DFT results

| Formula | Symmetry | System | Method | Remark | Result |
|---|---|---|---|---|---|
| Ti$_{3}$Nb$_{2}$MoSi$_{2}$ | C2, #5 | - | EV93 | - | density of states within about 0.4 eV of the Fermi level 1.137 states/eV per atom |
| TaCrP | P31m, #157 | neutral missing Cr atom (VCr), 27 atoms/cell | PBEsol+DMFT | - | largest lasting moment of a d shell in the paramagnet 0.408 μB; largest instantaneous moment of a d shell 1.972 μB |
| Al$_{3}$Ga$_{3}$PAs$_{2}$Sb$_{3}$ | Cm, #8 | - | HSE06 | - | calculated band gap 1.0 eV |
| Sc$_{3}$Te$_{4}$ | C2/m, #12 | - | r²SCAN | - | formation energy -1.5 eV per atom |
| pyrite-type ruthenium(IV) oxide | - | N at the O position (NO), 1 of 32 replaced | PBEsol | - | substitution energy 2.5 eV |
| SrPtIn (001) | P2$_{1}$3, #198 | thickness t = 14.0 Å | PBEsol | - | work function 3.7 eV |
| FePd$_{6}$Zn$_{5}$ (100) | C2/m, #12 | thickness t = 6.5 Å | r²SCAN+rVV10 | - | calculated band gap 0.0 eV |
| Mo3S5Te | Cm | - | rVV10 | - | lowest optical phonon at the zone centre (negative if imaginary) 97.04 cm⁻¹ |
| rock-salt yttrium mononitride | - | F at the N position (FN), 1 of 16 replaced | r²SCAN | - | lattice constant a 4.894 Å; mean distance from the doped site to its 6 nearest neighbours 2.559 Å; change in volume per atom -0.099 % |
| strontium orthostannate (Sr$_{2}$SnO$_{4}$) | Cmce, #64 | Si at the Sn position (SiSn), 1 of 4 replaced | HSE06 | - | lattice constant a 5.610 Å; lattice constant b 12.48 Å; lattice constant c 5.627 Å; mean distance from the doped site to its 6 nearest neighbours 1.840 Å; change in volume per atom -5.013 % |
| Nb$_{4}$Pt$_{5}$Ge$_{5}$ | C2, #5 | - | optB88-vdW | - | calculated widest gap near the Fermi level 0.768 eV; calculated gap between filled and empty levels 0.768 eV |
| In$_{4}$AlN$_{2}$As$_{3}$ (11$\bar{2}$0) | R3m, #160 | thickness t = 7.8 Å | HSE06 | - | ionization potential 5.4 eV |
| Hf$_{2}$Pd$_{2}$Au | Cmcm, #63 | - | r²SCAN | - | density of states within about 0.2 eV of the Fermi level 0.506 states/eV per atom |
| MgY$_{4}$Rh$_{5}$ | P4/mmm, #123 | Hf at the Y position (HfY) (14-fold site), 1 of 16 replaced | r²SCAN | - | substitution energy -0.3 eV |
| WRu2Zn | Fm-3m | neutral Zn-on-W antisite, 32-atom cell | HSE06 | - | density of states within about 0.4 eV of the Fermi level 0.270 states/eV per atom |
| Ba$_{3}$Sr$_{3}$Ca (0001) | P6$_{3}$/m, #176 | thickness t = 3.4 Å | r²SCAN+SOC | doubtful: it includes the strain energy of another functional's geometry | surface energy 0.4 J/m² |
| LiNbO3-type zinc metatitanate | - | Be at the Zn position (BeZn), 1 of 8 replaced | HSE06 | - | substitution energy -1.5 eV |
| Mg$_{2}$Pb$_{2}$SnS$_{5}$ | R3m, #160 | - | LDA | - | calculated widest gap near the Fermi level 0.260 eV; calculated gap between filled and empty levels 0.260 eV |
| RbAu$_{2}$AsS$_{4}$ (010) | I222, #23 | thickness t = 11.8 Å | r²SCAN | - | electron affinity 3.9 eV |
| Cd$_{2}$Hg$_{8}$S$_{5}$Se$_{5}$ | Cm, #8 | - | r²SCAN | - | lattice constant a 30.40 Å; lattice constant b 4.285 Å; lattice constant c 8.568 Å; β of the conventional cell 98.09 ° |
| BiNiF$_{6}$ | R$\bar{3}$, #148 | Cd at the Ni position (CdNi), 1 of 4 replaced | MS0 | - | density of states within about 0.4 eV of the Fermi level 0.117 states/eV per atom |
| Ta$_{6}$NbN$_{7}$ | Pm, #6 | W at the Ta position (WTa) (site 2 of 3), 1 of 12 replaced | r²SCAN+rVV10+SOC | - | density of states within about 0.4 eV of the Fermi level 0.101 states/eV per atom |
| AuSnBi (110) | F$\bar{4}$3m, #216 | thickness t = 9.7 Å | r²SCAN | doubtful: the k-mesh, or the interpolation on it, may be too coarse | work function 4.3 eV |
| BaSiSe$_{3}$ (001) | C2/m, #12 | thickness t = 21.3 Å | vdW-DF3-opt1 | - | ionization potential 5.1 eV |
| CoNi | C2/m | - | vdW-DF-cx | - | calculated band gap 0.0 eV |
| MnFePtNi$_{9}$ | Amm2, #38 | - | LDA | - | net magnetic moment 0.9 μB per atom |
| SrMn$_{2}$F$_{6}$ (10$\bar{1}$1) | P$\bar{3}$1m, #162 | thickness t = 10.5 Å | HSE06 | - | surface energy 0.4 J/m² |
| Ni2CuAl4 | C2/m | - | PBEsol | - | lattice constant a 4.108 Å; lattice constant b 4.109 Å; lattice constant c 21.63 Å; β of the conventional cell 95.21 ° |
| In$_{3}$Au | Fm$\bar{3}$m, #225 | - | OFR2 | - | density of states within about 0.4 eV of the Fermi level 0.420 states/eV per atom |
| Cd$_{4}$Hg$_{6}$Se$_{4}$Te$_{5}$S | Pm, #6 | - | Stillinger-Weber (force field) | - | bulk modulus 47 GPa |
| SrAgBiSe$_{3}$ (010) | P2$_{1}$/m, #11 | thickness t = 10.4 Å | PET-MAD-S 1.6 (machine-learned potential) | - | surface energy 0.5 J/m² |
| LiMnPO$_{5}$ | P$\bar{1}$, #2 | Ge at the P position (GeP), 1 of 4 replaced | optPBE-vdW | doubtful: it includes the strain energy of another functional's geometry | substitution energy 3.9 eV |